PBEsol run on GaAl2P3 (C2221) finished: density = 2.946 g/cm³, mean NN distance = 2.363 Å, a-axis length = 5.460 Å, unit cell dimension b = 16.38 Å, unit-cell parameter c = 5.462 Å
PBEsol run on AlGaMgO4 (R3m) finished: density = 4.246 g/cm³, mean NN distance = 1.928 Å, a-axis length = 3.146 Å, unit-cell parameter c = 25.32 Å, average distance from the Al site to its 6 nearest neighbors = 2.031 Å
PBEsol run on Pb2In (I4/mmm) finished: density = 10.19 g/cm³, mean NN distance = 3.355 Å, a-axis length = 4.099 Å, unit-cell parameter c = 10.27 Å, average distance from the Pb site to its 14 nearest neighbors = 3.585 Å
PBEsol run on PdNiSi4 (R-3m) finished: density = 5.301 g/cm³, mean NN distance = 2.365 Å, a-axis length = 3.938 Å, unit-cell parameter c = 19.41 Å, average distance from the Pd site to its 8 nearest neighbors = 2.465 Å
PBE run on Sr2ZrSnO6 (P4/mcc) finished: density = 5.713 g/cm³, mean NN distance = 2.197 Å, a-axis length = 5.776 Å, unit-cell parameter c = 8.384 Å
PBEsol run on MoSnS4 (P-4m2) finished: density = 5.076 g/cm³, mean NN distance = 2.529 Å, a-axis length = 4.269 Å, unit-cell parameter c = 6.154 Å, average distance from the Mo site to its 4 nearest neighbors = 2.431 Å
PBEsol run on PdMoS4 (Imma) finished: density = 4.797 g/cm³, mean NN distance = 2.386 Å, a-axis length = 6.451 Å, unit cell dimension b = 7.212 Å, unit-cell parameter c = 9.838 Å, average distance from the Pd site to its 6 nearest neighbors = 2.401 Å
PBE run on CuAlSiSe4 (Ama2) finished: density = 4.294 g/cm³, mean NN distance = 2.334 Å, a-axis length = 7.939 Å, unit cell dimension b = 7.775 Å, unit-cell parameter c = 10.89 Å; vs measured: CuAlSiSe4 (tetragonal): density 4.23 g/cm³
PBE run on Pd3La3TlGa2 (P-6) finished: density = 8.502 g/cm³, mean NN distance = 2.914 Å, a-axis length = 7.483 Å, unit-cell parameter c = 4.349 Å, average distance from the Pd site to its 12 nearest neighbors = 3.180 Å
PBEsol run on Zn2GeSnO6 (R3) finished: density = 6.503 g/cm³, mean NN distance = 1.952 Å, a-axis length = 5.166 Å, unit-cell parameter c = 13.86 Å, average distance from the Sn site to its 6 nearest neighbors = 2.076 Å
r2SCAN run on TiO2 (P63/mmc) finished: density = 1.816 g/cm³, mean NN distance = 1.810 Å, a-axis length = 5.915 Å, unit-cell parameter c = 9.643 Å, average distance from the Ti site to its 4 nearest neighbors = 1.810 Å; vs measured: TiO2 (rutile, P42/mnm): density 4.2 g/cm³
r2SCAN run on LiIrGa2 (Fm-3m), +1.5% biaxial strain in the (001) plane finished: density = 10.22 g/cm³, mean NN distance = 2.616 Å, shortest Ga nearest-neighbour distance = 2.616 Å, longest Ga–X distance (X = first-shell neighbor) = 2.616 Å, perpendicular strain ε_⊥ along the (001) normal = -2.535 %
PBE run on cubic PbZrO3 (Pm-3m) finished: density = 7.892 g/cm³, mean NN distance = 2.262 Å, a-axis length = 4.177 Å, minimum nearest-neighbour distance for Pb = 2.954 Å; vs measured: density 7.9826 g/cm³ (cubic perovskite, 520 K, X-ray density from lattice constant), a = 4.161 Å (cubic perovskite, 520 K)
PBE run on ordered SrHf0.5Ti0.5O3 (Fm-3m), under biaxial strain of +1.6% in the (001) plane finished: density = 6.088 g/cm³, mean NN distance = 2.169 Å, shortest O nearest-neighbour distance = 1.947 Å, longest O–X distance (X = first-shell neighbor) = 2.103 Å, perpendicular strain ε_⊥ along the (001) normal = -0.830 %
PBE run on AlTaO4 (Cmmm) finished: density = 7.084 g/cm³, mean NN distance = 1.961 Å, a-axis length = 6.440 Å, unit cell dimension b = 6.589 Å, unit-cell parameter c = 3.004 Å, average distance from the Al site to its 6 nearest neighbors = 1.953 Å; vs measured: AlTaO4 (alumotantite, Pbcn): density 7.47 g/cm³
PBEsol run on Sr5Zn4Al (P4/mmm) finished: density = 4.248 g/cm³, mean NN distance = 3.317 Å, a-axis length = 3.847 Å, unit-cell parameter c = 19.19 Å, average distance from the Zn site to its first coordination shell = 3.466 Å